Within r2SCAN meta-GGA, a TaTi$_2$C$_2$Sb$_2$(0001) slab (space group #166) (slab: large) is found to have an E$_{ads}$(H) from r2SCAN of 1.12 eV.
GaO$_2$H$_2$F (space group #14) was studied in r²SCAN, averaged at 300 K, over all directions, where its average effective mass of holes equals 11.42 m0.
Within DD-r²SCANH with spin-orbit coupling, ScCuSrS$_3$ (space group #63) is found to have a DD-r²SCANH E$_g$(min. direct) − E$_g$(fundamental) of 0.20 eV.
Within r2SCAN meta-GGA, a NaRbGe$_2$O$_5$(011) slab (space group #14) is found to have a surface energy γ of 0.5 J m⁻².